DFT results

| Formula | Space group | Case | Theory | Density of states within about 0.4 eV of the Fermi level [states/eV per atom] |
|---|---|---|---|---|
| Zr4AuC2As | P-6m2 | - | HSE06 | 0.407 |
| CaIr4Zn8 | I4/mmm | neutral Zn vacancy (next to 1 Ca, 4 Ir and 5 Zn), 26-atom cell | HSE06 | 0.287 |
| ZrPd3Ge3Si | Pm | neutral zirconium vacancy defect, periodic cell with 32 atoms | HSE12 | 0.323 |
| Sc4SbTe4 | C2/m | neutral tellurium vacancy defect (5-fold site), periodic cell with 27 atoms | M06-SX | 0.280 |